{"compound": "Sc2S3", "space_group": "#2", "system": "P replacing S (P_{S}), 2i position, fractional coordinates 0.01, 0.71, 0.88", "method": "r²SCAN with HSE06 band edges", "ZPL position for electron capture by a center of charge 0 [eV]": 1.57, "lattice relaxation energy for electron capture by the 0 charge state [eV]": 0.46, "average vibrational quantum for electron capture by a centre of charge 0 [meV]": 36, "lower bound on the electron–phonon coupling strength (Huang–Rhys S) for electron capture at defect charge 0": 12.7, "classical NMP barrier (e⁻ capture, initial charge state 0) [eV]": 0.66, "emission maximum assuming radiative electron capture by a center of charge 0 [eV]": 1.11}